bare amorphous HfO2, surface Hf atom (bonded to 7 O; 2.2 Å below the surface's top heavy atom; one of 2 alike) by r²SCAN ΔSCF on r²SCAN+rVV10 geometries (remark: its lab check passed, but had no case like this; one small patch, and a learned potential made the glass; its calibration, in a metal, may not carry over; less sure for a transition metal in a compound) -> hafnium 4f7/2 ionisation energy referred to the vacuum level and calibrated against one measured line 22.02 eV